PET-OMAD-S (machine-learned potential) predicts that Ti2MoIr (Fm-3m) has a GH of 83.35 GPa, a Hill-averaged Young's modulus of 219.7 GPa, an elastic tensor component C11 of 344.7 GPa, an elastic tensor component C12 of 129.6 GPa, an elastic tensor component C44 of 70.22 GPa and a ν (Hill average) of 0.318.

PBEsol+D3(BJ) gives intermetallic BaCa2Bi2 (P-3m1) an enthalpy of formation of -0.9 eV/atom.

GGA-PBEsol gives MgVCl6 (R-3) a density of states within about 0.2 eV of the Fermi energy of 0.660 states/eV per atom, a near-EF spin polarization of 100 %, a GH of 21.41 GPa, a Hill-averaged Young's modulus of 51.71 GPa, an elastic tensor component C11 of 51.89 GPa and an elastic tensor component C12 of 9.47 GPa.

r2SCAN meta-GGA predicts that BaBiAsO6 (P312) has a low-frequency dielectric constant of 12.